Computed values

At the r2SCAN level, Mg3PtIn3Ge2 in P-62m shows a reflectance (450 nm) of 62 %, a reflectance (550 nm) of 59 %, a reflectance (633 nm) of 65 % and a reflectance (650 nm) of 65 %.